First-principles data

| compound | symmetry | functional | optical-to-electrical conversion efficiency under 638 nm laser irradiation [%] | fill factor (FF) under a 638 nm laser [%] | short-circuit responsivity under a 638 nm laser [mA/W] | open-circuit voltage under 638 nm laser illumination [V] |
|---|---|---|---|---|---|---|
| As1 Ga1 Se1 | Pnma | a photovoltaic cell's simulation (drift-diffusion, with HSE06's gap and AMSET on r2SCAN's bands) | 50.2 | 82 | 479 | 1.28 |